Simulation summary

| Formula | Space group | Theory | Mean interatomic distance between niobium and its 6 nearest neighbouring atoms [Å] |
|---|---|---|---|
| monoclinic Nb2Se5 | C2/c, no. 15 | GGA-PBEsol | 2.560 |